MgCu2SnTe4 [I-42m, #121]
functional: r²SCAN
lowest optical-branch frequency at the BZ center (negative for an imaginary mode): 48.83 cm⁻¹

NiO2 [P63mc, #186], biaxially strained by +1.5% in the (0001) plane, cell otherwise fixed
functional: HSE06+D3
calculated Eg^dir: 2.668 eV
energy relative to the unstrained structure: 6.415 meV per atom
⟨σ∥⟩ (tension positive): 6.807 GPa

Ir3In [Pm-3m, #221]
functional: LDA
remark: without LO-TO splitting
highest Γ-point phonon frequency: 218 cm⁻¹

InGa3As2Sb2 [R3m, #160], biaxially strained by +3% in the (11-20) plane
functional: HSE06
volume per atom: 28.6 A^3/atom

Hf4TiS6Se4 [P3m1, #156], +0.5% [1-100] uniaxial strain
functional: r2SCAN+D3(BJ)
remark: without LO-TO splitting
highest Γ-point phonon frequency: 330 cm⁻¹

TaNb2MoP4 [P3m1, #156]
functional: PET-OMAD-S (machine-learned potential)
remark: without LO-TO splitting
highest Γ-point phonon frequency: 404 cm⁻¹

Cu2ZnI4 [I-42m, #121]
functional: r2SCAN+D3(BJ)-ATM
volume per atom: 30.6 A^3/atom

AlB2-type NbB2
functional: r2SCAN+SOC
density of electronic states g(E) within roughly 0.4 eV on either side of the Fermi level: 0.330 states/eV per atom

alpha-quartz SiO2 [P3221, #154], shear strain of +6.75% between the [1-100] and [0001] directions
functional: non-SCC DFTB (tight binding)
energy relative to the unstrained structure: 9.127 meV per atom
shear stress component: 3.589 GPa

Mg2HgZn2Te5 [R3m, #160]
functional: r²SCAN
mass density: 5.280 g/cm3
average distance from each atom to its closest neighbor: 2.724 angstrom
lattice parameter a: 4.479 angstrom
c: 55.27 angstrom
average of the 4 shortest interatomic distances from the Te site: 2.751 angstrom

AlNiP [I4/mmm, #139]
functional: MVS
density of electronic states g(E) within roughly 0.2 eV on either side of the Fermi level: 0.401 states/eV per atom

AgCu2Pt [Ama2]
functional: PET-MAD-S 1.6 (machine-learned potential)
volume per atom: 14.1 A^3/atom

NbPt [Amm2, #38], +1% [001] uniaxial strain
functional: r²SCAN
calculated band-gap energy: 0.00 eV
measured: unstrained NbPt (phase not stated): band gap = 0 eV (a metal, no gap)

Cd4ZnSTe4 [R3m, #160], biaxially strained by -1% in the (11-20) plane
functional: r²SCAN
calculated band-gap energy: 0.77 eV

YSeO3F [P21/m, #11]
functional: r²SCAN
lattice parameter a: 4.387 angstrom
length of lattice vector b: 7.012 angstrom
c: 6.562 angstrom
mass density: 3.884 g/cm3
average distance from each atom to its closest neighbor: 1.858 angstrom
interaxial angle β in the conventional cell: 95.71 °

Cd3SnSe4 [I-42m, #121], -1% [100] uniaxial strain
functional: LDA
energy relative to the unstrained structure: 0.130 meV per atom
uniaxial stress (tension positive): -0.141 GPa